Simulation summary

Cu7AgS4 in Cm / rVV10 / average distance between Ag and its 6 nearest neighbours: 2.700 angstrom